cubic IrAl (Pm3̄m, cubic), randomly distributed H interstitials, 2.8 for every 100 atomic sites of the perfect crystal / r2SCAN on PBEsol geometries / rough share of the projected density of states at the Fermi level (on Ir): 98 % / rough share of the projected density of states at the Fermi level (on Al): 2 % / rough share of the projected density of states at the Fermi level (on H): 0.0 %